Measurements on unstrained Cu0.8Ni0.2 (alloy) find a band gap of 0 eV (metallic, no gap). According to DFT (LDA), monoclinic Cu4Ni (No. 12) (same cell size and shape as Cu4Al) has a theoretical energy gap of 0.00 eV. At the DFT-PBEsol level, orthorhombic Au2GaAlO4 (No. 58) shows a theoretical energy gap of 0.34 eV. According to DFT-r2SCAN, monoclinic Ni4Ag (No. 12) has a density of states N(E) averaged over approximately E_F ± 0.4 eV of 1.083 states/eV per atom, a spin polarisation of the electronic states near the Fermi level of -71.90 % and a largest atomic spin magnetic moment of 0.826 μ_B. At the HSE12s+SOC level, IrCu5 (R32) shows a theoretical energy gap of 0.00 eV. According to DD-r²SCANH, tetragonal Ag2BaSrSb2 (No. 115) (same cell size and shape as Na2BaSrSb2) has a theoretical energy gap of 0.89 eV. At the DFT-PBEsol level, rhombohedral InGa6P7 (No. 160) (under an applied pressure of 4 GPa) (remark: doubtful) shows a total (electronic + ionic) dielectric constant of 12.4. According to HSEsol, BePbSb2 (I-42d) (+2% biaxial strain in the (100) plane) has a volume of 28.8 Å³ per atom. According to DFT-r2SCAN, cubic Mn2CoGa (No. 216) ((001) plane strained biaxially by +1.2%) has a density of states N(E) averaged over approximately E_F ± 0.2 eV of 0.265 states/eV per atom, a mean magnitude of the group velocity on the Fermi surface of 6.399 10⁵ m/s, a spin polarisation of the electronic states near the Fermi level of 61.32 %, a largest atomic spin magnetic moment of 3.678 μ_B, a strain energy per atom of 0.975 meV atom⁻¹ and a mean in-plane normal stress in the tension-positive convention of 0.910 GPa.